| formula | system | functional | remark | donor ionisation energy (EC − ED) [eV] | ionization energy of the deepest defect level, measured from the nearer band edge [eV] |
|---|---|---|---|---|---|
| ZB indium(III) phosphide | Cu at an interstitial site | a hydrogen-like model (on r2SCAN's band mass) | a hydrogen-like estimate | 0.01 | 0.01 |